DFT results

## monoclinic K5AuI2Br2 [Cm]
r2SCAN+rVV10 results
E_f: -1.6 eV per atom

## orthorhombic Rh5Zn [Cmmm]
DFT (r2SCAN) results
E_f: -0.1 eV per atom

## trigonal TaWS3Se [P3m1]
DFT (LDA) results
E_f: -1.0 eV per atom

## rhombohedral Al3PO7 [R3m]
DFT-PBEsol results
E_f: -2.9 eV per atom

## tetragonal In3AuSb4 [I-42m]
DFT-PBEsol results
E_f: 0.0 eV per atom

## trigonal Hg4SSe2Te [P3m1]
PET-OMat-S (machine-learned potential) results
E_f: -0.1 eV per atom

## rhombohedral TiTa3V2N6 [R32]
DFT (r2SCAN) results
E_f: -1.3 eV per atom

## tetragonal Hf2ZrLiN [P4/mmm]
DFT (LDA) results
E_f: -0.7 eV per atom

## MgTi5 [P-6m2]
DFT (r2SCAN) results
E_f: 0.1 eV per atom

## tetragonal YTi2TaO8 [I-4m2]
DFT (r2SCAN) results
E_f: -3.3 eV per atom

## tetragonal ScZrRh2 [P4/mmm]
hybrid DFT (HSE06) results
E_f: -1.1 eV per atom

## rhombohedral Au2Cd3 [R-3m]
DFT-PBEsol results
E_f: -0.1 eV per atom

## tetragonal Hf6ZrTiPd4 [I4mm]
WC results
remark: doubtful: it includes the strain energy of another functional's geometry
E_f: -0.5 eV per atom

## Sr2PdLiN [P4/mmm]
MS-B86bl results
E_f: -0.4 eV per atom

## Y2PtPd [Fm-3m]
DFT (r2SCAN) results
E_f: -1.1 eV per atom

## trigonal ZrSiNbN3 [P3m1]
DFT-PBEsol results
E_f: -1.0 eV per atom

## tetragonal BaZn3Ga [I4mm]
WC results
remark: doubtful: it includes the strain energy of another functional's geometry
E_f: -0.2 eV per atom

## orthorhombic GaAl2As3 [Cmc21]
DFT (r2SCAN) results
E_f: -0.6 eV per atom

## LiTaIrAl [F-43m]
PET-MAD-S 1.6 (machine-learned potential) results
E_f: -0.7 eV per atom

## rhombohedral CdZn4S4Te [R3m]
DFT (LDA) results
E_f: -0.7 eV per atom

## cubic NaCaHgSb [F-43m]
r2SCAN+rVV10 results
E_f: -0.7 eV per atom

## defect chalcopyrite cobalt thiogallate
DFT (r2SCAN) results
E_f: -0.8 eV per atom

## orthorhombic MgSnZn3O5 [Imm2]
DFT-PBEsol results
E_f: -1.6 eV per atom

## monoclinic Li2CdSiSe3Te [Cm]
PET-MAD-S 1.6 (machine-learned potential) results
E_f: -0.9 eV per atom

## cubic La2IrRh [Fm-3m]
vdW-DF-cx results
remark: doubtful: it includes the strain energy of another functional's geometry
E_f: -0.6 eV per atom

## trigonal Mg2CdZn3S6 [P3m1]
MACE-MPA-0 (machine-learned potential) results
E_f: -0.8 eV per atom

## MgAg2SnTe4 [I-42m]
PET-OMAD-S (machine-learned potential) results
E_f: -0.2 eV per atom

## orthorhombic AgAlSTe [I212121]
DFT-PBEsol results
E_f: -0.5 eV per atom

## trigonal Al2B4As3Sb3 [P3m1]
r2SCAN+SOC results
E_f: 0.0 eV per atom

## TaNb2V2N5 [P3m1]
optB88-vdW results
E_f: -1.3 eV per atom

## monoclinic TaW2S4 [C2/m]
DFT (r2SCAN) results
E_f: -0.7 eV per atom

## HfAuCd2 [F-43m]
vdW-DF3-opt2 results
E_f: -0.2 eV per atom